Simulation summary

r²SCAN gives Hf replacing Pt at the peak of the γ-surface path for a 1/6[11-2] displacement on (111) in Pt (space group Fm-3m) (remark: not checked against measurements) a segregation energy at the site closest to the fault plane (negative = bound) of -0.103 eV, a segregation energy at the lowest-energy site near the fault (negative = bound) of -0.136 eV and a change in fault energy per 1% of sites, estimated for a dilute random solid solution of -10.2 mJ/m².